clean Ru(0001), surface Ru atom (bonded to 9 Ru, and to N of the adsorbate; 0.1 Å above the adsorbate-free surface's top heavy atom; one of 3 alike) beside intact adsorbed SiH(NMe2)3, coverage 0.99 per nm² by r²SCAN on r²SCAN+rVV10 geometries (remark: at best metastable, as a reacted form is lower) => ground-state q_Bader(Ru) 0.05 e, final-state Bader charge of Ru, including the core-hole charge -0.22 e
clean RuAl(110), surface Ru atom (bonded to H, 6 Al and 4 Ru; level with the adsorbate-free surface's top heavy atom; one of 2 alike) beside reacted SiH3(NMe2) (split into C2H7NSi (on Al and Ru) and 2 × H (on Ru)), coverage 1.00 per nm² by r²SCAN on r²SCAN+rVV10 geometries (remark: other products may be lower) => ground-state q_Bader(Ru) -1.67 e, final-state Bader charge of Ru, including the core-hole charge -1.52 e